Simulation summary

cubic Y₃Al₅O₁₂(110) deposited on cubic NbFeSb(110) by r2SCAN+rVV10 → work of separation 1.80 J/m², interface dipole -0.86 eV
BaSiN₂ in Cmce, N self-interstitial (Nᵢ) by r2SCAN with HSE06 band edges → transition level above valence band (+2/+1) 0.16 eV, transition level below conduction band (+2/+1) 3.96 eV, transition level above valence band (+1/0) 0.92 eV, transition level below conduction band (+1/0) 3.21 eV